Calculated properties

4H-SiC (P63mc), B on Si's site next to Cl on C's site, in its lowest form at each charge; DD-r2SCAN (remark: not checked against measurements); (+1/+2) CTL above the VBM 2.27 eV; rate of change with pressure of ET − EV for the (+2/+1) level 5 meV/GPa; pressure coefficient of EC − ε(+2/+1) -2 meV/GPa
magnesium zinc selenide MgZnSe₂ (P-4m2, no. 115), Nb-on-Zn substitution (NbZn), an ordered alloy; HSE (remark: less sure for a partly filled d or f shell; the host's gap may be too narrow); (+1/+2) CTL above the VBM 0.73 eV; (+1/+2) CTL below the CBM 2.21 eV; (0/+1) CTL above the VBM 2.45 eV; (0/+1) CTL below the CBM 0.49 eV
magnesium zinc oxide MgZnO₂ (Pmc2₁, no. 26), Rh-on-Zn substitution (RhZn), an ordered alloy; r2SCAN with HSE06 band edges (remark: less sure for a partly filled d or f shell; an unsure finite-size correction; the host's gap may be too narrow); (+1/+2) CTL above the VBM 1.13 eV; (+1/+2) CTL below the CBM 2.73 eV
an extra W atom in hydrogenated amorphous carbon (a-C:H) with 36% H, mean over cells' lowest sites; HSE06 on r2SCAN geometries (remark: not checked against measurements; the glass is a bond-switching model; an electronic state is unsure); (0/+1) CTL above the VBM 0.48 eV
arsenic triselenide (As₂Se₃) (C2/m, no. 12), K-on-As substitution (KAs), on the 4i site with 3 Se neighbours at a mean 2.47 Å; r2SCAN+rVV10 with HSE06 band edges (remark: this method missed its lab check); (-2/0) CTL above the VBM 0.24 eV; (-2/0) CTL below the CBM 0.82 eV
rhombohedral BaTiO3 (R3m), Rh on Ba's site; G₀W₀@r2SCAN + r2SCAN relaxation energies (remark: less sure for a partly filled d or f shell; a charge may not be stable; the host's gap is unsure; not converged with the cell's size; not checked against measurements); (0/+1) CTL above the VBM 2.54 eV
gallium phosphide (GaP), F-on-P substitution (FP); r2SCAN with HSE06 band edges; (-2/0) CTL above the VBM 1.92 eV; (-2/0) CTL below the CBM 0.34 eV
zinc telluride (ZnTe), Gd-on-Zn substitution (GdZn); HSE (remark: spin-orbit coupling matters here, and is left out; a charge may not be stable; this method missed its lab check; 4f levels left out); (-1/0) CTL above the VBM 2.22 eV; (-1/0) CTL below the CBM 0.10 eV
gallium nitride (GaN), O–Sn complex (ON–SnGa), in its lowest form at each charge; HSE (remark: the pair may not be bound; not checked against measurements); (0/+2) CTL above the VBM 2.46 eV; rate of change with pressure of ET − EV for the (+2/0) level 5 meV/GPa; pressure coefficient of EC − ε(+2/0) 33 meV/GPa
BN (F-43m), interstitial Pd; DD-RSH-CAM (remark: a lower state may be missing; not converged with the cell's size; less sure for a partly filled d or f shell; this method missed its lab check); (0/+2) CTL above the VBM 2.76 eV; (0/+2) CTL below the CBM 3.78 eV; (-2/0) CTL above the VBM 5.32 eV; (-2/0) CTL below the CBM 1.22 eV
H adatom on free-standing monolayer BiOCl; r2SCAN+rVV10 (remark: the carrier is lower when delocalised; such values missed their lab check); (-2/-1) CTL above the VBM 3.89 eV; (-2/-1) CTL below the CBM -0.70 eV; vacuum-referenced (-1/-2) charge transition level -3.82 eV
HZO (HfZrO₄) (Pc, no. 7), Ag-on-Hf substitution (AgHf), net spin 1 μB at charge -2 and 0 μB at charge -3; HISS (remark: this method missed its lab check); (-3/-2) CTL above the VBM 3.34 eV; (-3/-2) CTL below the CBM 3.16 eV
B-Nb2O5 (C2/c), Au on Nb's site; DD-RSH-CAM (remark: spin-orbit coupling matters here, and is left out; less sure for a partly filled d or f shell); (0/+2) CTL above the VBM 2.01 eV; (0/+2) CTL below the CBM 2.81 eV; (-2/0) CTL above the VBM 2.20 eV; (-2/0) CTL below the CBM 2.62 eV; (-3/-2) CTL above the VBM 3.16 eV; (-3/-2) CTL below the CBM 1.66 eV
gallium arsenide (GaAs), O–vacancy complex (OAs–VAs), net spin 0 μB at charge 0 and 1 μB at charge -1; HISS (remark: one charge is never the lowest (negative U); the same atoms are lower as another defect; this method missed its lab check); (-1/0) CTL above the VBM 1.45 eV; (-1/0) CTL below the CBM 0.27 eV
substrate-free 1L 2H-WS₂ with one Nb adatom; r2SCAN+rVV10 (remark: the same atoms are lower as another defect; such values missed their lab check); (0/+1) CTL above the VBM 0.90 eV; (0/+1) CTL below the CBM 1.07 eV; vacuum-referenced (+1/0) charge transition level -5.05 eV; (-1/0) CTL above the VBM 2.34 eV; (-1/0) CTL below the CBM -0.37 eV; vacuum-referenced (0/-1) charge transition level -3.61 eV
inverse spinel zinc orthostannate (P4₁22, no. 91), Pd-on-Sn substitution (PdSn); DD-RSH-CAM (remark: less sure for a partly filled d or f shell; the host's gap may be too wide); (0/+1) CTL above the VBM 1.47 eV; (0/+1) CTL below the CBM 3.31 eV; (-1/0) CTL above the VBM 3.72 eV; (-1/0) CTL below the CBM 1.06 eV; (-2/-1) CTL above the VBM 4.25 eV; (-2/-1) CTL below the CBM 0.53 eV
cubic boron arsenide, Bi-on-B substitution (BiB), in its lowest form at each charge; r²SCAN (remark: not checked against measurements); (+1/+2) CTL above the VBM 0.23 eV; rate of change with pressure of ET − EV for the (+2/+1) level 0 meV/GPa; pressure coefficient of EC − ε(+2/+1) -7 meV/GPa
Mg3CdTe4 (P-43m), interstitial Si, an ordered alloy; HSE (remark: a lower state may be missing; spin-orbit coupling matters here, and is left out; a charge may not be stable; the host's gap may be too narrow; this method missed its lab check); (-2/-1) CTL above the VBM 2.68 eV; (-2/-1) CTL below the CBM 0.07 eV
alpha-quartz SiO2 (P3221), P on Si's site next to P on Si's site, net spin 1 μB at charge -1 and 0 μB at charge -2, in a metastable form at charge -2; r²SCAN (remark: one charge is never the lowest (negative U); it has rearranged away from the named sites; this method missed its lab check); (-2/-1) CTL above the VBM 5.69 eV; (-2/-1) CTL below the CBM 0.92 eV
silicon carbodiimide nitride (Si₂CN₄) (Aea2, no. 41), Pt-on-Si substitution (PtSi); G₀W₀@r2SCAN + r2SCAN relaxation energies (remark: spin-orbit coupling matters here, and is left out; less sure for a partly filled d or f shell; the host's gap may be too narrow; not converged with the cell's size; not checked against measurements); (0/+1) CTL above the VBM 1.31 eV; (-1/0) CTL above the VBM 2.68 eV
gallium aluminum nitride GaAl₇N₈ (Cm, no. 8), K-on-Al substitution (KAl), an ordered alloy, on the 2a site with 4 N neighbours at a mean 1.90 Å; DD-RSH-CAM (remark: a lower state may be missing); (-1/0) CTL above the VBM 2.25 eV; (-1/0) CTL below the CBM 3.73 eV; (-2/-1) CTL above the VBM 2.87 eV; (-2/-1) CTL below the CBM 3.12 eV
cubic diamond (carbon), Sn–vacancy complex (SnC–VC), net spin 2 μB at charge 0 and 1 μB at charge -1; HSE; (-1/0) CTL above the VBM 2.28 eV; (-1/0) CTL below the CBM 3.01 eV
magnesium zinc selenide MgZn₇Se₈ (F-43m, no. 216), interstitial As atom (Asᵢ), an ordered alloy; G₀W₀@r2SCAN + r2SCAN relaxation energies (remark: a lower state may be missing; the host's gap may be too narrow; not converged with the cell's size; not checked against measurements); (0/+1) CTL above the VBM 1.78 eV; (-1/0) CTL above the VBM 1.97 eV
β-silicon nitride (P6₃/m, no. 176), Mg–Ti complex (MgSi–TiSi), in its lowest form at each charge; HSE (remark: not checked against measurements); (-2/-1) CTL above the VBM 1.32 eV; rate of change with pressure of ET − EV for the (-1/-2) level 1 meV/GPa; pressure coefficient of EC − ε(-1/-2) 13 meV/GPa